First-principles data

[r2SCAN with HSE06 band edges] KNa2BO3 (Pmmn), F on O's site, site 2b at 0.25 0.75 0.96: unpaired electrons (charge +1) = 0.00, unpaired electrons (charge 0) = 1, unpaired electrons (charge -1) = 0.00
[r2SCAN] Ir2Si (#62), Ir–Si antisite pair, charge: 0: energy to exchange two nearby atoms = 2.53 eV
[r2SCAN] NaLi3Ge2 (Pnma), (101) surface, ending in Li over Ge: work function = 2.90 eV
[r2SCAN] BeO (P63mc), Cl migration by the interstitial mechanism, wurtzite, charge -1: migration barrier (in all three dimensions) = 2.04 eV